First-principles data

At the optB88-vdW//r2SCAN+rVV10 level, the reaction O-H* + MoO2Cl2 → O-MoO2Cl* + HCl on amorphous HfO2 with 6.7 OH per nm² (1.19 nm² cell) (remark: not checked against measurements; one patch of a glass that a learned potential made) shows a reaction energy with the products still adsorbed, referenced to the separated reactants of -1.07 eV, a reaction energy to the fully separated products, referenced to the separated reactants of -0.72 eV and a desorption energy of the gaseous by-product of 0.35 eV. At the rev-vdW-DF2//r2SCAN+rVV10 level, the reaction Ru(PhEt)(Et-chd·H)* + H2 → RuH(PhEt)(Et-chd·H)* + H* (with that H on an atom that held the fragment) on amorphous TiO2 with 4.1 OH per nm², carrying the product of O-H* + Ru(PhEt)(Et-chd) → O-Ru(PhEt)(Et-chd·H)* (1.46 nm² cell) (remark: not checked against measurements; a product has no bond to the surface, and might desorb; one patch of a glass that a learned potential made; other bonds change too; the precursor's own reaction is doubtful) shows a reaction energy with the products still adsorbed, referenced to the separated reactants of -0.16 eV. According to r2SCAN+rVV10, the reaction Si-N + H2 → Si-H + H-N of one molecule with one Si-N bond in amorphous silicon nitride with 20 at.% incorporated H (SiN:H, simulated as Si44N62H26) (lowest found in a search over such bonds) (remark: this method missed its lab check on reaction energies; the glass is a bond-switching model) has a ΔrE relative to the infinitely separated molecule and glass, negative if exoergic of -0.69 eV. According to RPBE//rev-vdW-DF2, the reaction Ti(N(CH3)2)2Cl2* + Si* → Ti(N(CH3)2)2Cl* + SiCl* on Si-terminated C54-TiSi2(111) (remark: this method puts whole depositions too far uphill; the surface itself rearranges) has a ΔE_rxn (species adsorbed separately) of 0.27 eV. At the PBE0-D3(BJ) on r2SCAN+rVV10 geometries level, the reaction Si-CH3 + H2S → Si-SH + CH4 of one molecule with one Si-CH3 bond in a-SiCN:H with 39 at.% H (modeled as Si36N22C28H54) (at one 1.87 Å bond picked as typical, with the attacked Si bonded to 1 H and 3 C, and the leaving C to 3 H and 1 Si at angles of 105°, 113° and 114° to the bond) (remark: the same calculation in r2SCAN+rVV10 missed its lab check on reaction energies; the glass is a bond-switching model) shows a reaction energy E_rxn (w.r.t. the isolated molecule and bare glass, by-product outgassed, negative if downhill) of -0.87 eV. According to optB88-vdW//rev-vdW-DF2, the reaction cyclo[C(CH(CH3)2)CH(O)CHC(CH3)CHCH]* → cymene* + O* on Ru(0001) (cymene: p-cymene) (remark: not checked against measurements) has a ΔE_rxn (species adsorbed separately) of -1.42 eV. According to RPBE//r2SCAN+rVV10, the etch step HCl(g) → Cl (on 2 Sr) + H (on 1 O) (HCl splitting its H-Cl bond, starting over Sr and O) on bare tetragonal SrTiO3(001), SrO-ended (1.21 nm² cell) (remark: not checked against measurements) has a reaction energy from the separated reactants to the product of -2.27 eV. At the HSE06-D3(BJ)//r2SCAN+rVV10 level, the etch step (*Ge)3GeCl + Cl2(g) → (*Ge)2GeCl2 + *GeCl (Cl2 breaking the Ge-Ge back bond) on Ge(111) covered by 1 ML Cl (one per top Ge atom) (1.25 nm² cell) (remark: not checked against measurements; an adsorbed atom ends beneath the surface) shows a lowest reaction energy found among the sites, separated reactants to product of 0.21 eV. According to r2SCAN+rVV10//rev-vdW-DF2, the decomposition of chemisorbed or physisorbed TiHCl to surface-bound TiH and Cl on N/Ti-terminated TiN(100) (remark: this method puts whole depositions too far uphill) has a ΔE_rxn (species adsorbed separately) of 1.44 eV. According to HSE06-D3(BJ)//r2SCAN+rVV10, the reaction [CHO2]* + MoO2Cl2 → Cl* + [CHO2]MoO2Cl at a full inhibitor layer of HCOOH (bound by HCOOH + NH2* → CHO2* + NH3; 4.3 per nm²), less one molecule per cell, on amorphous Si3N4 with 4.3 NH2 and 4.3 NH per nm² (1.16 nm² cell) (remark: not checked against measurements; its edge-sharing tetrahedra may be unusually reactive; one patch of a glass that a learned potential made; the slab has a lower form) has a reaction energy with the products still adsorbed, referenced to the separated reactants of -0.26 eV. At the r2SCAN+rVV10 level, the reaction Mo(MeCp)(CO)2(NO) → Mo(MeCp)(CO)(NO)* + CO* (Mo(MeCp)(CO)2(NO) = dicarbonyl(methylcyclopentadienyl)(nitrosyl)molybdenum) on bare Co(0001) (0.84 nm² cell) (remark: not checked against measurements) shows a reaction energy with the products still adsorbed, referenced to the separated reactants of -3.53 eV. At the optB88-vdW//rev-vdW-DF2 level, the reaction CoCl2* → CoCl* + Cl* on Si-terminated CoSi2(111) (remark: this method puts whole depositions too far uphill) shows a ΔE_rxn (species adsorbed separately) of -0.04 eV.